DFT results

We ran PBE0-D3(BJ)/SMD//B3LYP-D4 on the aqueous cleavage of the Si-O bond of Si(OH)3-OGe(OH)3 (a cluster model of SiGe's oxide) by acid hydrolysis with H3O⁺ (3 further explicit waters, etchant at 1 mol/L, associative path) (remark: this method missed its lab check; probably too high, as the hydronium must stay beside the bond) and found that its Gibbs free energy barrier at 25 °C (largest rise from the reactants or any preceding minimum) is 85.5 kJ/mol and its base-10 logarithm of the per-bond Eyring rate in s⁻¹ at 25 °C and an etchant concentration of 1 mol L⁻¹ is -2.2.
We ran r2SCAN on a Zn interstitial (Zn$_\text{i}$) in tetragonal TiPbO$_{3}$ (P4mm) and found that its zinc Bader net charge at a total defect charge of +2 is 1.19 e.
We ran B2GP-PLYP-D3(BJ)//ωB97X-D3(BJ) on the gas-phase dissociative ionization e⁻ + BMeF → BMe⁺ + F + 2 e⁻ (remark: not checked against measurements) and found that its thermochemical threshold at 0 K is 14.66 eV.
When a hydroxyl's H at interstitial H (charge -1; with two electrons trapped on metals) in amorphous GaZnO_x (Ga/Zn = 1/2) is calculated with LAK on r2SCAN geometries (remark: such values missed their lab check, which had only other elements; a learned potential made the glass; some sites may ionize in a larger cell; some sites include a lasting rearrangement of the glass; most sites are probably less stable than at charge +1), the unsigned quadrupolar coupling C_Q of the ²H nucleus, average of 8 sites is 0.226 MHz, the lowest absolute value of C_Q(²H) across 8 sites is 0.125 MHz, the maximum magnitude of the ²H quadrupolar coupling constant C_Q over 8 sites is 0.294 MHz and the 1σ scatter of absolute ²H C_Q values over 8 sites is 0.067 MHz.
We ran ωB97X-D3(BJ) on gaseous SiF(NCO)⁺ (doublet, cation of: fluoro(isocyanato)silicon) and found that its Hirshfeld charge on Si is 0.93 e, its Hirshfeld charge on F is -0.08 e, its Hirshfeld charge on the isocyanato ligand is 0.15 e, its Hirshfeld spin density on Si is 0.75, its Hirshfeld spin density on F is 0.09 and its Hirshfeld spin population on the isocyanato ligand is 0.16.
When the reaction RhCl2* → RhCl* + Cl* on Rh(111) precovered with 15.9 Si per nm² (1.01 nm² cell) is calculated with r2SCAN+rVV10//rev-vdW-DF2 (remark: the same calculation in rev-vdW-DF2 missed its lab check on clean surfaces' barriers; the slab's lower magnetic state isn't used), the reverse E$_{a}$ relative to isolated adsorbed products is 0.41 eV and the difference in gas-referenced transition-state energy between the covered and clean surfaces (covered − clean) is -0.67 eV.
We ran RPBE//r2SCAN+rVV10 on the etch step PF3(g) → F (on 2 Zn) + PF2 (on 1 O and 1 Zn) (PF3 breaking its P-F bond) on bare wurtzite ZnO(10-10) (1.34 nm² cell) (remark: not checked against measurements) and found that its ΔE (separated reactants → product) is -0.66 eV.
When a Ga atom (bonded to 5 O; to 4 O without the defect; 2.66 Å from the defect) at interstitial H (charge -1; as a hydroxyl; nearest metals Zn at 2.5 Å, Zn at 2.6 Å, Ga at 2.7 Å, Zn at 2.8 Å and Ga at 3.2 Å) in amorphous InGaZnO4 (cooled at 3 K/ps) is calculated with r2SCAN (remark: such values missed their lab check; a learned potential made the glass; metals trap two of the electrons, and in HSE06 such forms are almost never as stable as charge +1; includes a lasting rearrangement of the glass), the NQCC C_Q for Ga-71 is -6.0 MHz and the electric field gradient asymmetry parameter is 0.23.